Q: What does r2SCAN+rVV10 give for hexafluorobutadiene adsorbed on bare Ni(111) (associative (non-dissociative) adsorption at 1.20 nm⁻²)?
A: The shortest bond length between an F atom of the adsorbate and an Ni atom of the surface is 2.19 angstrom, the shortest bond length between an C atom of the adsorbate and an Ni atom of the surface is 1.90 angstrom, the largest adsorption-induced change in C-C bond length is 0.164 angstrom and the maximum adsorption-induced C–F bond length change is 0.124 angstrom.